- zinc blende GaAs, Si on the As site, charge -1, atom: As with 4 Ga at 2.44 to 2.47 Å, 4.0 Å from the defect: r2SCAN meta-GGA Bader charge of As (ground state) -0.67 e, change in the Bader charge of As (from the perfect crystal) 0.00 e
- gaseous hexamethyldisilazane (SiMe3(NHSiMe3)), Si atom (bonded to N and 3 C; one of 2 alike), isolated molecule: r²SCAN on r²SCAN+rVV10 geometries Bader charge of Si (ground state) 2.87 e, Bader charge of Si (with the core hole, counting its charge) 2.19 e
- 7 atomic layers of N-terminated rocksalt TaN(111) between MnP-type NiSi(010) leads, listed from the bottom up, matched at 3:10:3 surface cells, strained by up to 2.3%, each crystal's close-packed rows turned from the last one's by 7° then 7°: r2SCAN meta-GGA (remark: this method missed its lab check; an idealized interface; a layer is distorted or partly rebuilt) work of adhesion (between the TaN and the upper NiSi) 1.48 J/m²
- gaseous Mo(O)Et, name: ethyloxomolybdenum: B2GP-PLYP-D3(BJ)//ωB97X-D3(BJ) (remark: not checked against measurements; spin-contaminated) vertical electron affinity 0.53 eV
- Ta2La3N6 (I4/mmm, tetragonal), r2SCAN structure: r²SCAN + SOC + Boltzmann transport with a constant mean free path (remark: the same calculation in r2SCAN missed its lab check; so anisotropic that a polycrystal's value can lie far from the mean; numerically unsure, as it hardly conducts in one direction) ordinary weak-field Hall coefficient at 295 K (negative if electron-like) (field along a) -27.7 ×10⁻¹⁰ m³/C, ordinary weak-field Hall coefficient at 295 K (negative if electron-like) (field along c) -12.0 ×10⁻¹⁰ m³/C, ordinary weak-field Hall coefficient at 295 K (negative if electron-like) (averaged over directions) -22.5 ×10⁻¹⁰ m³/C
- InAs (F-43m, cubic), aluminum on an indium site at an antiphase domain boundary lying on (110), after sliding sideways from the ideal structure, charge 0: r2SCAN meta-GGA (remark: not checked against measurements; the reference site may not be converged) segregation energy (on the site nearest the fault plane, negative if bound) 0.201 eV, segregation energy (on the lowest site near the fault, negative if bound) 0.059 eV
- gaseous CH2SiH3⁻, singlet, anion of: silylmethyl radical: ωB97X-D3(BJ) Hirshfeld charge on the CH2 group -0.63 e, Hirshfeld charge on the SiH3 group -0.37 e
- Hf2Si2O5N2 in the amorphous state, reaction Si-O + H2O → Si-OH + H-O of one molecule with one Si-O bond, at one 1.59 Å bond picked as typical, with the attacked Si bonded to 4 O, and the leaving O to 1 Si and 1 Hf at an angle of 129° to the bond: PBE0-D3(BJ) on r²SCAN+rVV10 geometries (remark: not checked against measurements; a learned potential made the glass; other bonds change too; the search is unsure in glasses with a metal) energy of the molecule beside the bond before it reacts (relative to the free gas and the empty glass) 0.71 eV
- cubic diamond (C), substitutional Ir dopant, in its lowest form at each charge: r2SCAN meta-GGA lowest principal value of the elastic dipole (positive if it expands the crystal) (charge 0) 36.6 eV, middle principal value of the elastic dipole (positive if it expands the crystal) (charge 0) 36.6 eV, highest principal value of the elastic dipole (positive if it expands the crystal) (charge 0) 46.5 eV
- polar orthorhombic (Pca21) ZrO2 with Ce on 6.25% of the cation sites, with the dopants filling adjacent cation planes in turn, normal to the polar phase's b axis, stress-free, Zr30Ce2O64 cell, uniform polarization reversal with oxygen crossing the cation planes, through Pbcm: DFT (PBEsol) (remark: the same calculation in r2SCAN+rVV10 missed its lab check; real films switch at far lower fields) intrinsic coercive field from the path's steepest slope (forward) 14.1 MV/cm, intrinsic coercive field from the path's steepest slope (backward) 14.0 MV/cm
- SiO2(101) (α-cristobalite, single SiOH: 4.9 nm⁻²), O atom (in C6H20HfN3O3Zr; bonded to H, Hf and Zr) of the adsorbed product of the step Hf-O-H* + Zr(NMe2)4 → Hf-O-Zr(NMe2)3* + HNMe2 (earlier: HfCl4 binds at O-H and loses Cl as HCl, then H2O replaces the grafted group's Cl with OH, releasing HCl (three times)), coverage 0.61 per nm²: PBEsol ΔSCF on r²SCAN+rVV10 geometries (remark: its lab check passed, but had no case like this; the product may have lower forms) core-level O 1s binding energy (from the vacuum level of the adsorbate-free surface, calibrated to one measured line) 537.70 eV, core-level O 1s binding-energy shift (relative to the substrate's own line) -0.24 eV
- La in place of Zr at the 180° domain wall on (010) in polar orthorhombic (Pca21) ZrO2, with the tetragonal pattern kept and the polar layers in register, charge -1, defect at (0, 0, 0) of the non-polar parent's cell, one defect per 54 Å² of wall, wall moving with oxygen staying in its cation tetrahedron: PBEsol on r²SCAN+rVV10 geometries (remark: not checked against measurements; the wall slides freely from some places; uncorrected for its images' field, which can attract the wall) barrier for the wall to step through the defect (easier direction) 0.158 eV, barrier for the wall to step through the defect (harder direction) 0.193 eV, highest overall climb for the wall to pass the defect (easier direction) 0.341 eV, highest overall climb for the wall to pass the defect (harder direction) 0.402 eV
- SiH3Cl adsorption on Ru/Si-terminated CsCl-type RuSi(110): rev-vdW-DF2 (remark: some starts fell apart, so it may be short-lived) shortest bond from adsorbate Si to surface Ru 2.43 Å, shortest bond from adsorbate H to surface Ru 1.68 Å, longest Si-H bond length within the adsorbate 1.82 Å, Si-Cl bond length within the adsorbate 2.09 Å
- transition state for the gas-phase ligand-exchange reaction WCl6 + Al(CH3)3 → W(CH3)Cl5 + Al(CH3)2Cl, singlet path: ωB97X-D3(BJ) Al-Cl distance (forming bond) 2.31 Å, Al-Cl Mayer bond order (forming bond) 0.50
- F-covered monoclinic HfO2(-111), 18.3 F atoms/nm², ligand transfer F* + Zn(C2H5)2 → C2H5* + ZnF(C2H5), which hands C2H5 to a top Hf atom (originally bonded to 5 F and 3 O), 1.31 nm² cell: r²SCAN+rVV10 (remark: the starting site has a lower form; the surface is metastable, as it has a lower form) zero-point correction to the activation barrier (from the adsorbed state) 0.01 eV, zero-point correction to the transition-state energy (relative to the separated reactants) 0.03 eV, zero-point correction to the adsorption energy before reaction 0.02 eV, zero-point correction to the reaction energy (from the separated reactants to the separated products) 0.01 eV
- Sn:HfO2, monoclinic P21/c, with Sn on 3.12% of cation sites and uncompensated V_O on 3.12% of O sites, stress-free, one quasi-random Hf31SnO62 cell: HSE06 on r²SCAN+rVV10 geometries (remark: not checked against measurements) calculated band gap (counting any defect levels) 2.6 eV
- gas-phase dissociation Zr(OMe) → Zr + OCH3: PBE0-D3(BJ)//ωB97X-D3(BJ) (remark: not checked against measurements; an atom's spin-orbit lowering may be too small) bond dissociation energy at 0 K 4.71 eV
- isolated system of one neutral sodium atom and one neutral niobium atom, lowest electronic state found, head-on collision, by centre-of-mass energy: scalar-relativistic LDA (remark: not checked against measurements) distance of closest approach (at 1000 eV) 0.4854 Å, distance of closest approach (at 3000 eV) 0.3173 Å
- CuAu-ordered Ga0.5Al0.5As (P-4m2, tetragonal), Hf on the Ga site, an ordered alloy: HSE06 hybrid DFT (remark: this method missed its lab check on levels) zero phonon line (hole capture at charge 0) 1.46 eV, relaxation energy (hole capture at charge 0) 0.10 eV, emission peak if radiative (hole capture at charge 0) 1.36 eV, emission width at 300 K (hole capture at charge 0) 0.17 eV
- the reaction Al(CH3)Cl2* → Al(CH3)Cl* + Cl* on Al-terminated Al3Ti(110): harmonic transition-state theory on RPBE//rev-vdW-DF2 log10 of the forward rate constant in s⁻¹ (200 °C) 10.5, log10 of the forward rate constant in s⁻¹ (300 °C) 10.9, log10 of the forward rate constant in s⁻¹ (400 °C) 11.2, log10 of the backward rate constant in s⁻¹ (300 °C, per site at unit coverages) 11.8, log10 of the reaction probability per collision from the gas (300 °C) 0.0
- surface reaction AlHF_ads → AlH_ads + F_ads on IrAl(110), Al/Ir termination: optB88-vdW//rev-vdW-DF2 (remark: this method puts whole depositions too far uphill; a bond is so stretched that an adsorbate may be little more than its pieces) reaction energy (each species adsorbed separately) 1.42 eV
- Ga2O3 in the amorphous state, metal with a share of the trapped electrons at interstitial H (charge -1; with two electrons trapped on metals): HSE06 ΔSCF on r²SCAN geometries (remark: not checked against measurements; a learned potential made the glass; most sites include a lasting rearrangement of the glass; most sites are probably less stable than at charge +1) scatter (1σ) of the core-level Ga 2p binding-energy shift (over 29 sites where that is Ga) 0.30 eV
- InGaZnO4 (P2/m), Cr migration by the interstitial mechanism, with its cations ordered, path: the lowest for long-range travel along one line, charge +3: HSE06 hybrid DFT (remark: depends on the cell's size; a rival form or path lies close; the supercell may bias an open shell's anisotropy; not checked against measurements) lowest principal value of the saddle's elastic dipole less the ground state's orientation average (positive if it expands the crystal) -11.1 eV, middle principal value of the saddle's elastic dipole less the ground state's orientation average (positive if it expands the crystal) 0.5 eV, highest principal value of the saddle's elastic dipole less the ground state's orientation average (positive if it expands the crystal) 8.6 eV
- bond scission in CH2NH2* yielding CH2NH* + H* on hexagonal MoSi2(10-11) terminated by Si atoms: harmonic transition-state theory on rev-vdW-DF2 (remark: this method missed its lab check on barriers) log10 of the backward rate constant in s⁻¹ (300 °C, per site at unit coverages) 2.0